Computed values

WC predicts that Ag2InAlSe4 (I-4) has a theoretical smallest direct gap of 0.631 eV.
DD-r2SCANH predicts that NaBrF2 (P63/mmc, hexagonal) (-1.5% uniaxial deformation along [0001]) has a theoretical smallest direct gap of 5.759 eV.